Nb3CrAl2C2 [P3m1], neutral Al-on-Nb antisite (site 3 of 3), 32-atom cell, from the pure elements
functional: MS1
remark: doubtful: it includes the strain energy of another functional's geometry
E_form: 1.52 eV

trigonal Ag5Ge2O6 [P-31m], neutral V(Ag) defect (10-fold site), 39-atom cell, μi = μi(pure element)
functional: r²SCAN
E_form: -0.45 eV

rhombohedral cadmium(II) sulfide [R3m], neutral V(Cd) defect (site 2 of 3), sulfur-rich, 24 atoms/cell
functional: MACE-MPA-0 (machine-learned potential)
E_form: 1.75 eV

triclinic W3MoSe5Te3 [P1], neutral V(Se) defect (site 2 of 5), 24-atom cell, μi = μi(pure element)
functional: optB88-vdW
remark: doubtful: it includes the strain energy of another functional's geometry
E_form: 2.92 eV

Cd4GeSiO8 [P2/m], neutral Ge interstitial, 28-atom cell, from the pure elements
functional: r²SCAN+D3(BJ)
remark: doubtful: it includes the strain energy of another functional's geometry
E_form: 5.34 eV

tetragonal Zr-Ru compound Zr4Ru [I4/m], neutral Ru(Zr) defect, ruthenium-rich, 25 atoms/cell
functional: r²SCAN+rVV10
remark: doubtful: it includes the strain energy of another functional's geometry
E_form: -0.11 eV

trigonal MgTlO6I [P312], neutral Mg(i) defect, 27-atom cell, μi = μi(pure element)
functional: MACE-MPA-0+D3(BJ) (machine-learned potential)
E_form: -4.19 eV

orthorhombic HfTi7C2N2 [Pmm2], neutral V(Ti) defect (site 2 of 5), 36-atom cell, μi = μi(pure element)
functional: r²SCAN
E_form: 4.05 eV

IrCo6Pt [P-6m2], neutral N interstitial, 24-atom cell, from the pure elements
functional: SevenNet-l3i5 (machine-learned potential)
E_form: 0.66 eV

monoclinic In2Ga4As5Sb [C2], neutral V(Ga) defect (next to 3 As and 1 Sb), 24-atom cell, μi = μi(pure element)
functional: r²SCAN+D3(BJ)
remark: doubtful: it includes the strain energy of another functional's geometry
E_form: 2.90 eV

tetragonal ordered Ba0.8Ca0.2F2 [I4/m], neutral Ca(Ba) defect, 30-atom cell, μi = μi(pure element)
functional: TM
remark: doubtful: it includes the strain energy of another functional's geometry
E_form: 0.42 eV

rhombohedral palladium copper oxide (Pd3CuO6) [R3], neutral V(Cu) defect, 40-atom cell, μi = μi(pure element)
functional: HSE
remark: doubtful: it includes the strain energy of another functional's geometry
E_form: 0.82 eV

orthorhombic GaAl5PAs5 [Pmm2], neutral V(As) defect (site 4 of 5), 24-atom cell, μi = μi(pure element)
functional: PET-OMat-S (machine-learned potential)
E_form: 3.53 eV

Cr8Co [I4/mmm], neutral Cr vacancy (next to 2 Co and 6 Cr), 27-atom cell, Co-rich
functional: r²SCAN
remark: doubtful: the cells may be in different spin or electronic states, so their differences needn't come from the stated change
E_form: 2.77 eV

monoclinic Sc2FeSiSn [C2/m], neutral Si(i) defect, 30-atom cell, μi = μi(pure element)
functional: HSE
remark: doubtful: it includes the strain energy of another functional's geometry
E_form: 1.71 eV

SnGe10Si [Cm], neutral Si interstitial, 36-atom cell, from the pure elements
functional: LDA
remark: doubtful: it includes the strain energy of another functional's geometry
E_form: 2.51 eV

rhombohedral Y-Fe-Ni compound Y3Fe8Ni [R-3m], neutral V(Fe) defect (6-fold site), 36-atom cell, μi = μi(pure element)
functional: r²SCAN+rVV10
remark: doubtful: it includes the strain energy of another functional's geometry
E_form: 1.74 eV

cubic strontium bismuth telluride (Sr4BiTe3) [Pm-3m], neutral Te(Sr) defect (next to 2 Bi and 4 Te), 32-atom cell, μi = μi(pure element)
functional: r²SCAN
E_form: 3.89 eV

TiNb5Al2C4 [P-3m1], neutral Al-on-C antisite (next to 6 Nb), 48-atom cell, from the pure elements
functional: HSE
remark: doubtful: it includes the strain energy of another functional's geometry
E_form: 5.61 eV

tetragonal Pd-Cu-Sn compound PdCuSn [I4/mmm], neutral Sn(Pd) defect, 30-atom cell, μi = μi(pure element)
functional: GGA-PBEsol
E_form: 1.32 eV

cubic ordered PuSe0.25S0.75 [Pm-3m], neutral V(Pu) defect (next to 6 S), 32-atom cell, μi = μi(pure element)
functional: GGA-PBEsol
remark: doubtful
E_form: 2.81 eV

ZrPdNiSn [F-43m], neutral Sn vacancy, 32-atom cell, from the pure elements
functional: HSE
remark: doubtful: it includes the strain energy of another functional's geometry
E_form: 3.21 eV

paraelectric antimony sulfide iodide [Pnma], neutral Cu(i) defect, 24-atom cell, μi = μi(pure element)
functional: PET-MAD-S 1.6+D3(BJ) (machine-learned potential)
E_form: 0.55 eV

orthorhombic titanium tantalum molybdenum sulfide (Ti2TaMoS8) [Imm2], neutral V(S) defect (site 1 of 4), 24-atom cell, μi = μi(pure element)
functional: r²SCAN+D3(BJ)-ATM
E_form: 3.35 eV